Computed values

formula & space group & theory & Hill-averaged shear modulus GH [GPa] & isotropic Young's modulus in the Voigt–Reuss–Hill (VRH) scheme [GPa] & maximum zone-centre vibrational frequency of the computational cell [1/cm] & ν_VRH & longitudinal acoustic velocity (polycrystalline average) [km s⁻¹] & transverse acoustic velocity vT in polycrystalline form [km s⁻¹] \\
\hline
BiAlB2O6 & C2 & SevenNet-0 (machine-learned potential) & 15.45 & 38.75 & 1360 & 0.254 & 3.429 & 1.969 \\